| Crystal | Symmetry | Case | Method | Remark | Result |
|---|---|---|---|---|---|
| RuCo<sub>3</sub>GeSi<sub>3</sub> | R3, #146 | +1.5% biaxial strain in the (0001) plane, other dimensions held | PET-OMat-S (machine-learned potential) | - | strain energy per atom 7.073 meV/atom; average in-plane stress (tensile positive) 6.087 GPa |
| FeCuIr<sub>4</sub>Se<sub>8</sub> | F-43m, #216 | +1% uniaxial strain along [001], other dimensions held | PET-OMat-S (machine-learned potential) | not the ground state | strain energy per atom 0.721 meV/atom; uniaxial stress (+ tensile, − compressive) 1.151 GPa |
| Mo<sub>3</sub>S<sub>5</sub>Te | - | two-dimensional crystal, +2% biaxial strain in its plane | PET-MAD-S 1.6 (machine-learned potential) | - | strain energy per atom 10.44 meV/atom; average in-plane stress σ<sub>2D</sub> (+ tensile, − compressive) 2.613 N/m |
| ordered W<sub>0.5</sub>Mo<sub>0.5</sub>Se<sub>2</sub> | P-6m2, #187 | -0.75% biaxial strain in the (0001) plane | GFN1-xTB (tight binding) | - | strain energy per atom 1.171 meV/atom; average in-plane stress (tensile positive) -1.325 GPa |